r²SCAN predicts that the Σ5 (310)[001] symmetric tilt coincidence-site-lattice boundary in CsCl-type RuAl with Si occupying the Ru site (most open Ru substitutional site, solute coverage 1/0.84 nm⁻²) (remark: not checked against measurements) has a segregation energy from substitutional solution in the RuAl bulk (negative when the solute is bound) of -1.66 eV.
r²SCAN predicts that Cu substituting for Ru at the RuAl(110)/Ti-terminated TiN(111) coincidence interface (substituting on the most open Ru site, one solute atom per 1.64 nm², matched at 13:21 surface cells, rotated by 11.3°, TiN strained by 1.7% and -1.2%) (remark: not checked against measurements; an idealized interface, with no sites tried inside the TiN) has a segregation energy from substitutional solution in the RuAl bulk (negative when the solute is bound) of 0.53 eV.